## TiTaIrNi5 intermetallic in Pmm2, -0.5% (010) biaxial strain
PBEsol results
V/N: 12.1 Å3/atom

## AlPS2Se2 in P1
LDA results
remark: doubtful
harmonic average of the effective mass of holes over crystal directions: 0.821 m0

## Li12As2BiP in Imm2, uniaxial [010] strain of -2.4%
PBEsol results
calculated minimum vertical band gap: 1.263 eV

## ZnIn3AsSe4 in P1, P1-ordered, unlike-pair fraction 50%
DD-RSH-CAM results
calculated band-gap energy: 1.83 eV

## palladium platinum manganese telluride PdPtMnTe6 in P312
r2SCAN results
remark: doubtful: it includes the strain energy of another functional's geometry
formation energy per atom: -0.36 eV per atom

## LaNi4Co intermetallic in Cmmm
PBEsol results
density of electronic states g(E) within roughly 0.2 eV on either side of the Fermi level: 1.186 states/eV per atom
spin polarization near the Fermi level: -60.03 %
largest single-site spin moment (m_max): 1.333 μ_B

## cesium titanium sulfide CsTiS2 in R3m
MACE-MPA-0 (machine-learned potential) results
bulk modulus K: 48 GPa

## HfZr2S5Te in P1, -1% (001) biaxial strain
CHGNet 0.3.0+D3(BJ) (machine-learned potential) results
strain energy Es: 1.084 meV atom⁻¹
average in-plane normal stress (+ tensile, − compressive): -0.731 GPa

## niobium cobalt selenide NbCoSe2 in P-4m2
rVV10+SOC results
calculated band-gap energy: 0.00 eV

## calcium magnesium vanadium oxide CaMgV4O10 in Amm2
Hartree-Fock results
largest single-site spin moment (m_max): 0.862 μ_B

## W4Se5S3 in Cm
rev-vdW-DF2 results
formation energy per atom: -0.71 eV per atom

## iron palladium antimonide FePdSb in P4/nmm, spiral magnetic structure, 90° turn angle
r2SCAN results
density of electronic states g(E) within roughly 0.4 eV on either side of the Fermi level: 0.657 states/eV per atom
largest single-site spin moment (m_max): 3.014 μ_B

## cesium lead indium chloride CsPbInCl6 in P312
WC results
calculated band-gap energy: 3.41 eV

## Al2TeS4 in C2/m, +4.5% shear strain between [010] and [100]
GLLB-SC results
electron effective mass m*: 0.49 m0

## molybdenum iridium nitride Mo3IrN in Pm-3m
r2SCAN results
density of electronic states g(E) within roughly 0.2 eV on either side of the Fermi level: 0.859 states/eV per atom
modulus of rigidity (Hill average): 167.1 GPa
Young's modulus (Voigt–Reuss–Hill average): 426.5 GPa
elastic tensor component C11: 618.7 GPa
elastic tensor component C12: 166.8 GPa
elastic tensor component C44: 136.4 GPa

## cesium magnesium iridium chloride CsMgIrCl6 in P312
PET-MAD-S 1.6 (machine-learned potential) results
elastic tensor component C44: 7.94 GPa
VRH Poisson's ratio: 0.297
longitudinal wave speed cL in a polycrystal: 3.075 km s⁻¹
aggregate shear-wave velocity VS: 1.651 km s⁻¹
Debye temperature from elastic constants: 176.4 K

## Mg5Ag3 in Cmmm
PBEsol results
density of electronic states g(E) within roughly 0.2 eV on either side of the Fermi level: 0.285 states/eV per atom

## iridium rhodium silicide IrRhSi2 in P21/m, -1% (010) biaxial strain
PBEsol results
strain energy Es: 2.391 meV atom⁻¹
average in-plane normal stress (+ tensile, − compressive): -2.902 GPa

## WCo5 intermetallic in Cmmm
vdW-DF-cx results
remark: doubtful: it includes the strain energy of another functional's geometry
formation energy per atom: 0.01 eV per atom

## Rb2K2Mg2SnSi in Amm2
r2SCAN results
electron effective mass m*: 0.19 m0

## In8Bi2AsP3 in Pm
PBEsol results
formation energy per atom: -0.04 eV per atom

## MoFe5 intermetallic in P-62m
MACE-MPA-0 (machine-learned potential) results
formation energy per atom: 0.14 eV per atom

## Ge3Si4C3 in Cm
PBEsol+D3(BJ) results
calculated band-gap energy: 0.00 eV

## Ni5Sn in Cmmm, +3% biaxial strain in the (001) plane
PET-OMat-S (machine-learned potential) results
strain energy Es: 11.79 meV atom⁻¹
average in-plane normal stress (+ tensile, − compressive): 4.860 GPa